[r2SCAN meta-GGA] Ta (Im-3m), interstitial C (C(i)), most favorable position, C 6-fold coordinated by Ta: shortest C-Ta interatomic distance = 2.05 angstrom, C offset from the nearest ideal Ta position = 1.65 angstrom